| formula | symmetry | case | method | mean nearest-neighbour (NN) spacing [angstrom] | geometric slab thickness excluding atomic radii [angstrom] | shortest nearest-neighbor distance [angstrom] |
|---|---|---|---|---|---|---|
| Y2PtTe(11-20) slab | R-3m | 10.2-Å-thick slab | DFT-r2SCAN | 2.830 | 8.796 | 2.668 |